Calculations on the reaction SiCl2* → SiCl* + Cl* (decomposition of an adsorbed fragment; the group's Cl moves to a surface Ge atom that is bonded to its site) bridging neighbouring atoms of two dimers in one row (Si and Si) on otherwise clean Si0.5Ge0.5(001)-(2×1) coherently strained to Si (−2.0% strain) (2.36 nm² slab cell) with HSE06-D3(BJ)//r²SCAN+rVV10 (remark: r2SCAN+rVV10 missed its lab check on barriers; one random arrangement of the alloy; the reference surface relaxed to a lower form) yield a reaction barrier of 0.75 eV and a reverse activation energy of 0.55 eV.

Calculations on the reaction O-H* + SiMe3(NMe2) → O-SiMe3* + HNMe2 (first ligand exchange) on α-quartz SiO2(10-10) with 7.6 vicinal silanols per nm² (1.31 nm² slab cell) with HSE06-D3(BJ)//r²SCAN+rVV10 (remark: r2SCAN+rVV10 missed its lab check on barriers; a barrierless path may exist; a higher saddle may lie on the way; a lower path may exist; the saddle covers only a later part of the step) yield an E_act, measured from the start of the reaction coordinate of 0.97 eV and a relative energy of the transition state (zero = separated reactants) of -0.02 eV.